First-principles data

- LiSbSe2 (R-3m): GGA-PBEsol average electron effective mass 0.17 m_0
- HfZrSn2S8 (Pm), -2% biaxial strain in the (001) plane: r2SCAN+D3(BJ) directional harmonic mean hole mass ⟨1/mh*⟩⁻¹ 0.611 m_0
- Na4Li2FeO4 (P42/nmc): r²SCAN magnetization M 0.36 μB/atom
- Pt3Ir2Mn3 (Ibam): GGA-PBE max. atomic spin moment ms 3.220 μ_B
- cotunnite-type calcium hydride: PBE0@PBE computed minimum direct energy gap 5.737 eV
- HgCdZnSe3 (P3m1): r²SCAN θD from elastic constants 185.7 K
- CrZrN2 (P4/mmm): PET-OMat-S (machine-learned potential) volume per atom 10.9 A^3/atom
- Ge3Si2C (Imm2), -1.5% uniaxial strain along [001]: GFN1-xTB (tight binding) density of states within about 0.2 eV of the Fermi energy 0.028 states/eV per atom, elastic strain energy 1.171 meV/atom, uniaxial normal stress (compression negative) -1.295 GPa
- GaInO3 (Cm), -2.4% uniaxial strain along [010]: GGA-PBE average electron effective mass 0.18 m_0
- germanium monosulfide, ultrathin sheet: GGA-PBE (remark: doubtful: it relaxed to a cell whose proportions differ from the given one's by over 8%) electron affinity χ 3.33 eV
- Ni2Mn3O7 (Cmcm): PBE+U cell parameter a 18.61 Å, lattice parameter b 5.144 Å, lattice constant c 5.445 Å
- TaSi3C4 (P3m1): PET-OMAD-S (machine-learned potential) volume per atom 11.3 A^3/atom